## a-InGaZnO4 (cooling rate 3 K/ps), O atom (bonded to 1 In and 3 Zn; 2.98 Å from the defect) at an O vacancy (charge +2; the missing O was bonded to 1 In, 1 Ga and 1 Zn; nearest metals Zn at 2.3 Å, Zn at 2.8 Å, Ga at 3.0 Å, Ga at 3.0 Å and In at 3.2 Å)
LAK on r²SCAN geometries results
remark: such values missed their lab check; a learned potential made the glass
¹⁷O QCC (C_Q): -2.87 MHz